CaNi₂In₂(001) surface (C2/m, no. 12), 9.7-Å-thick slab / DFT (PBEsol) / surface energy σ 1.18 J m-2
WRuB₄(112̄0) surface (P6̄m2, no. 187), 8.7-Å-thick slab / DFT (PBEsol) / surface energy σ 3.41 J m-2